Computed values

Mn4CoB2P [I4/mcm, no. 140] by DFT-r2SCAN -> ρ_calc 6.77 g cm⁻³, crystal binding energy relative to isolated atoms 4.65 eV per atom, density of states at the Fermi level 0.32 per eV per atom
LiNiTaO4 [Imma, no. 74] by r2SCAN+U -> ρ_calc 6.63 g cm⁻³, energy relative to competing phases 91 meV per atom
Y4MgS7 [Cm, no. 8] by DFT-r2SCAN -> ρ_calc 3.39 g cm⁻³, crystal binding energy relative to isolated atoms 5.48 eV per atom
MnTcO3 [R3c, no. 161] by r2SCAN+U -> ρ_calc 6.03 g cm⁻³, energy relative to competing phases 15 meV per atom